trigonal HfPtS2Se2 (space group P3m1, no. 156), neutral S vacancy (next to 3 Pt), 24-atom cell
functional: r²SCAN+D3(BJ)
average displacement of first-nearest-neighbor atoms away from the defect site: 0.050 angstrom
greatest distance moved by any host atom: 0.067 angstrom

NbGeAs (space group P4/nmm), (100) surface, 5.3 Å film
functional: DFT (LDA)
work function: 4.81 eV